Formula, Space group, System, measured, Functional, Remark, Result
NiAl31Bi16P16, "C2, monoclinic", -, -, HSE, -, calculated electronic band gap 0.3 eV
β-K2SO4-type Tl2SeO4, -, -, -, r²SCAN+rVV10, -, position of the hole polaron level relative to the valence band edge 2.22 eV; hole self-trapping energy 0.956 eV
C40 CrSi2, -, -, density = 4910 kg/m³ (C40), r²SCAN, -, theoretical density 5.17 g/cm^3; E_hull (compound itself excluded from the hull) 21 meV per atom; E_coh 4.52 eV/atom
GaAlSb2, P-4m2, interstitial Cl, -, "the study of a defect (r²SCAN+rVV10, against HSE06's band edges)", -, "defect formation energy for a midgap Fermi level, minimized over the allowed atomic chemical potentials 2.61 eV; midgap interstitial formation energy E_form relative to the elemental phase 0.29 eV"
Ag24Sb7NS32, "Cm, monoclinic", -, -, r²SCAN, -, volume per atom 23 Å³/atom
Tb5Pd2Bi, "I4/mcm, tetragonal", (001) face, -, r²SCAN, "on the Bi side of (001), S next to Tb, H to Bi and Tb", energy barrier for H2S dissociation from the molecularly adsorbed state (r²SCAN) 0.12 eV; TS energy for H2S bond scission calculated with the r2SCAN meta-GGA -0.713 eV
Rb2Sn2Te3, "P2_1/c, monoclinic", neutral tin vacancy defect, -, r²SCAN+rVV10, -, M_tot(with vacancy) − M_tot(pristine) 0.00 μB
Cs3Bi7Se12, "Cm, monoclinic", polonium substituting for bismuth, -, the study of a defect in HSE06 (with r²SCAN+rVV10's lattice and size correction), -, "HSE06 defect acceptor level above the VBM 0.91 eV; deepest defect energy level above the VBM or below the CBM, whichever is closer (DFT-HSE06) 0.22 eV; HSE06 dopant donor ionization energy E_C − E_D 0.22 eV"
β-Nb2C, "P-31m, trigonal", -, -, r²SCAN, -, compression modulus 251 GPa
Ba2CdAs2, Cmc21, -, -, r²SCAN, -, calculated smallest direct gap 0.77 eV
Zr3TaSi2, Fmm2, -, -, r²SCAN, -, volume per atom 18 Å³/atom
quartz-type BPO4, "P3_121, trigonal", -, -, r²SCAN+rVV10, -, net magnetic moment μ 0.0 μB per atom